Calculated properties

HSE06 on r2SCAN geometries gives GaSb in #216 (under (110)[1-10] shear, all other stress components relaxed) (remark: on a coarse k-mesh that may miss the band edges) a band gap at the r2SCAN maximum stress of 0.00 eV.
r²SCAN gives cleavage through a sheet of interstitial H in the (110) plane of InP in F-43m (2.03 H per nm² or 1 per 2 primitive cells of the plane, neutral cell, cut between atomic planes 2.09 Å apart, with In and P outermost on both sides) (remark: on a k-mesh that may miss the band edges) a calculated band-gap energy at an unrelaxed cleavage opening of 0.25 Å of 0.00 eV, a calculated band-gap energy at an unrelaxed cleavage opening of 0.45 Å of 0.00 eV, a calculated band-gap energy at an unrelaxed cleavage opening of 0.61 Å of 0.00 eV, a calculated band-gap energy at an unrelaxed cleavage opening of 0.65 Å of 0.00 eV, a calculated band-gap energy at an unrelaxed cleavage opening of 0.9 Å of 0.00 eV and a calculated band-gap energy at an unrelaxed cleavage opening of 1.4 Å of 0.00 eV.
r²SCAN predicts that CdS in P63mc (wurtzite structure, in tension along [2-1-10], other stresses relaxed) (remark: on a coarse k-mesh that may miss the band edges) has a band gap at the r2SCAN maximum stress of 1.37 eV.
HSE06 on r2SCAN geometries predicts that CdSe in P63mc (wurtzite structure, in shear on (0001) along [2-1-10], other stresses relaxed) (remark: on a coarse k-mesh that may miss the band edges) has a band gap at the r2SCAN maximum stress of 1.09 eV.